Simulation summary

Crystal; Symmetry; Case; Functional; Remark; Result
KPd2O3; R-3m; N substituting for O, 1 in 12; PBE; -; "total spin moment per cell 0.925 μB; highest spin magnetic moment among all atomic sites 0.215 μB"
LiAlW2O8; P2; neutral Al interstitial, 24-atom cell; mBJ; -; "total spin moment per cell 1 μB; highest spin magnetic moment among all atomic sites 0.460 μB"
beta-AlGaO3; -; point defect Zn(Al), 16.7% Zn-doped; PBEsol; -; "total spin moment per cell 1 μB; highest spin magnetic moment among all atomic sites 0.202 μB"
Mo2 S1 Se2 Te1; P3m1, no. 156; point defect Sb(Te) (site 2 of 2), substituted fraction x = 1/6; PBE+D3(BJ); doubtful; "total spin moment per cell 0.369 μB; highest spin magnetic moment among all atomic sites 0.052 μB"
ordered Ge0.5Si2.5N4; I-4, no. 82; point defect Al(Si) (site 2 of 2), substituted fraction x = 1/10; PBE; -; "total spin moment per cell 1 μB; highest spin magnetic moment among all atomic sites 0.034 μB"
Li2AgSb; Cmcm; Ge substituting for Sb, 1 in 8; PBE; doubtful: the moment doesn't fit the electron count, so bands are partly filled on this k-mesh; "total spin moment per cell 0.525 μB; highest spin magnetic moment among all atomic sites 0.086 μB"
Ba1 Ge1 Li2 S4; I-42m, no. 121; point defect V(Ba)×, 32 atoms per supercell; r²SCAN+rVV10; -; "total spin moment per cell 1.926 μB; highest spin magnetic moment among all atomic sites 0.122 μB"
Al1 Ga2 In1 O6; R3, no. 146; point defect Pb(In), substituted fraction x = 1/4; PBEsol; -; "total spin moment per cell 0.926 μB; highest spin magnetic moment among all atomic sites 0.228 μB"
Al3 As3 B2 P2; R3m, no. 160; point defect O(P) (next to 1 B), substituted fraction x = 1/6; LDA; doubtful; "total spin moment per cell 0.002 μB; highest spin magnetic moment among all atomic sites 0.000 μB"
Mg2 O8 Pd3; P63mc, no. 186; point defect Cu(Pd), substituted fraction x = 1/6; PBEsol0; doubtful; "total spin moment per cell 1 μB; highest spin magnetic moment among all atomic sites 0.617 μB"
Ni1 O3 P1; C2/m, no. 12; point defect Ni(P)×, 30 atoms per supercell; rev-vdW-DF2; "not the ground state; doubtful: the moment doesn't fit the electron count, so bands are partly filled on this k-mesh"; "total spin moment per cell 11.66 μB; highest spin magnetic moment among all atomic sites 1.417 μB"
RhF3; R-3c; neutral F vacancy, 32-atom cell; PBE; -; "total spin moment per cell 1.001 μB; highest spin magnetic moment among all atomic sites 0.363 μB"
F2 H1 In1; P4/mmm, no. 123; point defect O(F), 25% O-doped; PBE; -; total spin moment per cell 0.991 μB
Ag1 Au3 Cs4 O4; Fmm2, no. 42; point defect Pb(Au) (site 1 of 2), substituted fraction x = 1/9; PBE; -; "total spin moment per cell 1 μB; highest spin magnetic moment among all atomic sites 0.683 μB"
B1 MgO; -; point defect V(Mg)×, 32 atoms per supercell; PBE; doubtful: the moment doesn't fit the electron count, so bands are partly filled on this k-mesh; "total spin moment per cell 1.857 μB; highest spin magnetic moment among all atomic sites 0.147 μB"
ordered CdS0.5Se0.5; Pm, no. 6; point defect V(Cd)× (site 2 of 8), 32 atoms per supercell; PBE; doubtful: the moment doesn't fit the electron count, so bands are partly filled on this k-mesh; "total spin moment per cell 1.395 μB; highest spin magnetic moment among all atomic sites 0.178 μB"
N4 Nb1 O4 Ta3; Cm, no. 8; point defect Mo(Ta) (site 1 of 3), substituted fraction x = 1/12; r2SCAN; -; total spin moment per cell 1 μB
SnSiO4; C2221; neutral H interstitial, 24-atom cell; PBE+D3; -; "total spin moment per cell 1 μB; highest spin magnetic moment among all atomic sites 0.258 μB"
Cl1 P1 Zr1; P3m1, no. 156; point defect O(Cl), +2.4% (0001) epitaxial strain, dopant fraction 1/9; r2SCAN; doubtful; total spin moment per cell 1 μB
Li4NI; R-3m; Ni substituting for Li (4-fold site), 25% Ni; LDA; -; "total spin moment per cell 1 μB; highest spin magnetic moment among all atomic sites 0.723 μB"
wurtzite MgTe; -; point defect Al(Mg), substituted fraction x = 1/18; mBJ; doubtful: the moment doesn't fit the electron count, so bands are partly filled on this k-mesh; "total spin moment per cell 0.750 μB; highest spin magnetic moment among all atomic sites 0.124 μB"
marcasite-type OsSb2; -; point defect Ta(Os), substituted fraction x = 1/8; PBEsol; doubtful: the moment doesn't fit the electron count, so bands are partly filled on this k-mesh; "total spin moment per cell 0.674 μB; highest spin magnetic moment among all atomic sites 0.251 μB"
Pt4SSe7; -; V substituting for Pt (site 1 of 3) in a sheet, 1 in 8; r²SCAN+rVV10; -; "total spin moment per cell 1 μB; highest spin magnetic moment among all atomic sites 1.117 μB"
ceria (CeO2); Fm-3m; neutral Ce vacancy, 24-atom cell; PBEsol; -; "total spin moment per cell 4 μB; highest spin magnetic moment among all atomic sites 0.355 μB"
S4 V1 W1; P-6m2, no. 187; point defect P(S) (next to 3 V), 25% P-doped; HSE06; -; "total spin moment per cell 0.008 μB; highest spin magnetic moment among all atomic sites 0.004 μB"
Mg1 Te3 Zn2; P3m1, no. 156; point defect V(Zn)× (site 4 of 4), 36 atoms per supercell; PBEsol; doubtful; total spin moment per cell 0.008 μB
ordered Hf0.75Zr0.25O2; Amm2, no. 38; point defect Nb(Hf) (site 2 of 2), substituted fraction x = 1/6; PBEsol; -; total spin moment per cell 0.999 μB
ordered Hf0.5Zr0.5O2; P-4m2, no. 115; point defect F(O) (next to 2 Hf), 25% F-doped; AM05; doubtful; "total spin moment per cell 0.102 μB; highest spin magnetic moment among all atomic sites 0.069 μB"
BaSi6N8; Imm2; S substituting for N (site 3 of 3), 1 in 16; PBE+D3; doubtful; "total spin moment per cell 0.111 μB; highest spin magnetic moment among all atomic sites 0.098 μB"
Na4SeSO8; F222; Cl substituting for O (4-fold site), 1 in 16; PBEsol; -; "total spin moment per cell 1 μB; highest spin magnetic moment among all atomic sites 0.220 μB"
4H-ZnS; -; point defect V(Zn)× (site 2 of 2), 32-atom supercell at +1.6% (0001) epitaxial strain; PBE; doubtful: the moment doesn't fit the electron count, so bands are partly filled on this k-mesh; "total spin moment per cell 0.556 μB; highest spin magnetic moment among all atomic sites 0.081 μB"
ordered Ge1.5Si1.5N4; P-6, no. 174; point defect V(N)× (next to 3 Si), 28 atoms per supercell; PBE; -; "total spin moment per cell 1 μB; highest spin magnetic moment among all atomic sites 0.199 μB"